(0001) face of ruthenium with 25% of its hcp hollows filled by oxygen in a 2×2 superstructure, surface Ru atom (bonded to O and 9 Ru, and to Cl of the adsorbate; 1.1 Å below the adsorbate-free surface's top heavy atom; one of 4 alike) beside reacted GeCl4 (split into Cl2Ge (on O and Ru) and 2 × Cl (on Ru)), coverage 0.99 per nm² by PBEsol ΔSCF on r²SCAN+rVV10 geometries (remark: its lab check passed, but had no case like this; other products may be lower) -> BE(Ru 3d5/2) relative to the Fermi edge with single-line experimental calibration 280.12 eV, ΔE_B(Ru 3d5/2) relative to the substrate line 0.12 eV